luzonite-type In$_{0.25}$Ga$_{0.75}$P, excess electron self-trapped as a small polaron by r2SCAN (remark: no self-trapped carrier was found) → polaron self-trapping energy 0.00 eV
Ba$_2$AsSe$_3$Br [No. 62], excess electron self-trapped as a small polaron by r²SCAN+rVV10 → polaron self-trapping energy 0.08 eV, trap level below the conduction band edge 0.49 eV, strain energy of the distorted lattice 0.41 eV
SrLaSbTe [No. 160], excess electron self-trapped as a small polaron by r²SCAN+rVV10 (remark: no self-trapped carrier was found) → polaron self-trapping energy 0.00 eV
lanthanum selenide (LaSe$_2$) [No. 14], excess electron self-trapped as a small polaron by r²SCAN+rVV10 (remark: no self-trapped carrier was found) → polaron self-trapping energy 0.00 eV
Cu$_2$HfTe$_2$Se [No. 12], excess electron self-trapped as a small polaron by r2SCAN (remark: no self-trapped carrier was found) → polaron self-trapping energy 0.00 eV
corundum-type Mg$_4$Ta$_2$O$_9$, self-trapped hole polaron by r2SCAN → polaron self-trapping energy 0.86 eV, trap level above the valence band edge 2.28 eV, strain energy of the distorted lattice 1.42 eV, activation energy for hopping 0.32 eV
1T-ZrS2 [P-3m1], self-trapped hole by r²SCAN+rVV10 (remark: no self-trapped carrier was found) → polaron self-trapping energy 0.00 eV
zincblende MgSe [No. 216], excess electron self-trapped as a small polaron by r²SCAN+rVV10 (remark: no self-trapped carrier was found) → polaron self-trapping energy 0.00 eV